Simulation summary

gas-phase oxidative addition Ru(CH3)Cp(CO) + HBr → RuH(CH3)CpBr(CO)
functional: ωB97X-D3(BJ)
remark: a species has a lower, rearranged form
Hirshfeld atomic charge q(Ru) in the product: 0.36 e

the gas-phase reaction Ru(acac)2(CO) + SiH3NHSiH3 → RuH(N(SiH3)2)(acac)2(CO), second reactant: a molecular model of an imide bridge; surface modeled: silicon nitride; acac: acetylacetonate
functional: ωB97X-D3(BJ)
remark: a species has a lower, rearranged form; the path may end in a higher isomer of the product
Hirshfeld atomic charge q(Ru) in the product: 0.55 e